Within HSE06, the Fe_Ta defect in ferroelectric lithium metatantalate in R3c, No. 161 is found to have a shortest Fe–O bond length, q = 0 of 1.76 Å, a displacement of Fe from the lattice site in charge state 0 of 0.01 Å, a shortest Fe–O bond length, q = -2 of 1.94 Å, a displacement of Fe from the lattice site in charge state -2 of 0.03 Å, a shortest Fe–O bond length, q = -3 of 2.02 Å and a displacement of Fe from the lattice site in charge state -3 of 0.04 Å.